First-principles data

Within r2SCAN+U, gamma-Fe$_{2}$SiO$_{4}$ is found to have a saturation magnetization of 0.00 T and an energy change from FM to the most stable non-FM ordering of -10 meV per magnetic atom.